Simulation summary

r2SCAN+rVV10 predicts that C10H16CdN6NiO2 in C2/c (remark: without LO-TO splitting) has a highest zone-center phonon frequency of 3533 cm⁻¹.